1. NbPtCu4 (space group F-43m), neutral Cu vacancy, 24-atom cell: DFT (r2SCAN) mean radial displacement of the defect's first coordination shell (positive outward) -0.133 Å, maximum atomic displacement in the host lattice 0.157 Å
2. Ga8P7As (space group Cm), neutral Ga-site vacancy (site 3 of 8), 32-atom cell: DFT (r2SCAN) mean radial displacement of the defect's first coordination shell (positive outward) -0.081 Å, maximum atomic displacement in the host lattice 0.147 Å
3. InAuAs2 (space group C2/m), neutral As vacancy, 36-atom cell: DFT-PBEsol mean radial displacement of the defect's first coordination shell (positive outward) -0.107 Å, maximum atomic displacement in the host lattice 0.894 Å
4. IrCu7 (space group Fm-3m), neutral Cu-on-Ir antisite, 32-atom cell: DFT (r2SCAN) mean radial displacement of the defect's first coordination shell (positive outward) -0.025 Å, maximum atomic displacement in the host lattice 0.025 Å